Calculated properties

optB88-vdW predicts that a sheet of SnSSe (-1.2% uniaxial strain along the shortest lattice vector) (remark: doubtful) has an electron affinity (EA) of 5.99 eV.
HSE06 hybrid DFT gives a sheet of Bi₄Sb₂Se₉ an electron affinity (EA) of 4.84 eV.
DFT-LDA gives a sheet of WMoS₄ (biaxial in-plane strain ε = -1%) an electron affinity (EA) of 4.25 eV.
DFT-LDA predicts that a sheet of ZrSn₂S₆ (in the unit cell of ZrSn₂Se₆) has an electron affinity (EA) of 6.03 eV.
HSE06@PBE predicts that a sheet of SnSb₂S₂Te₂ (biaxial in-plane strain ε = -0.5%) (remark: doubtful) has an electron affinity (EA) of 4.03 eV.
r2SCAN meta-GGA gives a sheet of BiGe₂SbS₅ (biaxial in-plane strain ε = +0.75%) (remark: doubtful) an electron affinity (EA) of 4.97 eV.
DFT-LDA gives a sheet of MoTe₂ an electron affinity (EA) of 3.94 eV.
DFT (PBEsol) predicts that a sheet of SnCdO2 (remark: doubtful) has an electron affinity (EA) of 1.84 eV.
HSE06@PBE gives a sheet of InS (-0.5% biaxial strain in its plane) an electron affinity (EA) of 3.46 eV.
HSE06@PBE predicts that a sheet of As₄P₃Br₃ (+2.4% uniaxial strain along the shortest lattice vector) (remark: doubtful) has an electron affinity (EA) of 4.43 eV.
HSE06@PBE gives a sheet of GaTe (uniaxial strain of +6% in the sheet plane, transverse to the shortest primitive vector, no Poisson relaxation) an electron affinity (EA) of 4.05 eV.
r2SCAN meta-GGA gives a sheet of Sn₂Ge₂P₂IBr (biaxial in-plane strain ε = -1.5%) (remark: doubtful) an electron affinity (EA) of 4.19 eV.